Calculated properties

We ran PBEsol ΔSCF on r²SCAN+rVV10 geometries on a surface Si atom (bonded to 4 O, and to O of the adsorbate; 0.3 Å below the adsorbate-free surface's top heavy atom) beside intact adsorbed AlMe2(OiPr) on bare α-quartz SiO2(0001) surface closed by Si–O–Si bridges (adsorbate coverage of 0.70 per nm²) (remark: its lab check passed, but had no case like this) and found that its BE(Si 2p3/2) relative to E_vac of the surface prior to adsorption (single-line experimental calibration) is 108.81 eV and its Si 2p3/2 core-level shift with respect to the substrate line is 0.07 eV. When a surface Si atom (bonded to 3 Co and 2 Si, and to Cl of the adsorbate; level with the adsorbate-free surface's top heavy atom) beside reacted SnCl4 (split into Cl2Sn (on Co and Si) and 2 × Cl (on Co and Si)) on bare CoSi2(111) slab whose topmost trilayer is Si–Co–Si (adsorbate coverage of 0.91 per nm²) is calculated with PBEsol ΔSCF on r²SCAN+rVV10 geometries (remark: its lab check passed, but had no case like this; other products may be lower), the Si 2p3/2 core-level binding energy relative to E_F (calibrated against one experimental peak) is 99.84 eV and the Si 2p3/2 core-level shift with respect to the substrate line is 0.27 eV. When a Si atom (bonded to 2 H and 2 N, and to O of the surface) of intact adsorbed SiH2(NEt2)2 on clean (-111) face of ZrO2 in the monoclinic phase (adsorbate coverage of 0.75 per nm²) is calculated with PBEsol ΔSCF on r²SCAN+rVV10 geometries (remark: its lab check passed, but had no case like this), the BE(Si 2p3/2) relative to E_vac of the surface prior to adsorption (single-line experimental calibration) is 105.92 eV. When a Si atom (bonded to 2 Cl, and to O and Ir of the surface) of intact adsorbed SiCl2 on p(2×2)-O/Ir(111) (0.25 ML, fcc hollow) (adsorbate coverage of 0.98 per nm²) is calculated with RPBE ΔSCF on r²SCAN+rVV10 geometries (remark: its lab check passed, but had no case like this; a bond of the surface opens), the Si 2p3/2 core-level binding energy relative to E_F (calibrated against one experimental peak) is 100.66 eV. When a surface Si atom (bonded to 3 Ge, and to O of the adsorbate; 0.5 Å below the adsorbate-free surface's top heavy atom) beside intact adsorbed MoO2Cl2 on Si0.5Ge0.5(100)-p(2×2) (clean, asymmetric-dimer model) (adsorbate coverage of 0.82 per nm²) is calculated with PBEsol ΔSCF on r²SCAN+rVV10 geometries (remark: its lab check passed, but had no case like this; one random arrangement of the alloy; at best metastable, as a reacted form is lower), the BE(Si 2p3/2) relative to E_vac of the surface prior to adsorption (single-line experimental calibration) is 104.97 eV and the Si 2p3/2 core-level shift with respect to the substrate line is 0.68 eV. When a surface Si atom (bonded to H, Si and 4 Ti, and to Al of the adsorbate; 0.1 Å above the adsorbate-free surface's top heavy atom) beside reacted AlHMe2 (split into C2H6Al (on Si and Ti) and H (on Si and Ti)) on bare (001) surface of C54-TiSi2 (adsorbate coverage of 0.64 per nm²) is calculated with RPBE ΔSCF on r²SCAN+rVV10 geometries (remark: its lab check passed, but had no case like this; the thin slab distorts; the surface is metastable, as it has a lower form; other products may be lower), the Si 2p3/2 core-level binding energy relative to E_F (calibrated against one experimental peak) is 99.33 eV and the Si 2p3/2 core-level shift with respect to the substrate line is 0.25 eV. We ran HSE06 ΔSCF on r²SCAN+rVV10 geometries on a Si atom (in a molecule with no bond to the surface; bonded to 3 O and C) of intact adsorbed (3-aminopropyl)triethoxysilane on hydroxyl-covered (0001) face of alpha-Al2O3 bearing 15.3 bridged OH groups per square nanometre (adsorbate coverage of 0.73 per nm²) (remark: its lab check passed, but had no case like this) and found that its BE(Si 2p3/2) relative to E_vac of the surface prior to adsorption (single-line experimental calibration) is 106.72 eV. We ran RPBE ΔSCF on r²SCAN+rVV10 geometries on a Si atom (in a molecule with no bond to the surface; bonded to O and 3 C) of intact adsorbed SiMe3(OMe) on 0.25 ML O(hcp)/Ru(0001)-(2×2) (adsorbate coverage of 0.99 per nm²) (remark: its lab check passed, but had no case like this; the hole is probably overscreened in this small cell) and found that its Si 2p3/2 core-level binding energy relative to E_F (calibrated against one experimental peak) is 100.98 eV.